{"compound": "isolated Ir adatom at the A-type step (square microfacet) of Au(111)", "method": "RPBE", "remark": "the same calculation in r2SCAN+rVV10 missed its lab check on metal adatoms; the adatom is metastable, as it's lower once it enters or rearranges the surface", "energy change on adsorbing a free atom at the step's foot (negative if bound) [eV]": -4.025}
{"compound": "reaction Ti(C6H6)2(g) + 2/3 Si3H8(g) → TiSi2(s) + C6H6(g) + 3 C2H2(g) + 8/3 H2(g)", "method": "r²SCAN+rVV10//rev-vdW-DF2", "remark": "this method missed its lab check, putting depositions too far uphill", "reaction energy from total electronic energies [eV]": 5.52, "Gibbs free energy of reaction at 200 °C and 1 bar partial pressure of each gas [eV]": 1.90, "Gibbs free energy of reaction at 300 °C and 1 bar partial pressure of each gas [eV]": 1.22, "Gibbs free energy of reaction at 400 °C and 1 bar partial pressure of each gas [eV]": 0.54}